{"formula": "IrSi", "sg": "Pnma, orthorhombic", "case": "at stoichiometry", "xc": "PBEsol + transition-state theory with r²SCAN vibrations", "remark": "the same calculation in r2SCAN missed its lab check on diffusion in compounds; the perfect crystal would probably distort at 0 K; a lower path may exist; the crystal distorts easily, so it may depend on the cell; may not be converged with the cell's size", "diffusion activation energy Q of Si along [100] for net transport, not tracer diffusion, at 300 °C [eV]": 3.63, "base-10 logarithm of the net-transport diffusion coefficient of silicon along [100], as distinct from its tracer value, in cm²/s at 100 °C": -53.3, "base-10 logarithm of the net-transport diffusion coefficient of silicon along [100], as distinct from its tracer value, in cm²/s at 300 °C": -36.1, "base-10 logarithm of the net-transport diffusion coefficient of silicon along [100], as distinct from its tracer value, in cm²/s at 400 °C": -31.4}